Calculated properties

Calculations on tmm adsorbed on Mo(111) (tmm: trimethylenemethane) with optB88-vdW//rev-vdW-DF2 (remark: the same calculation in rev-vdW-DF2 missed its lab check) yield a formation energy (against CH4(g) and H2(g)) of 2.21 eV.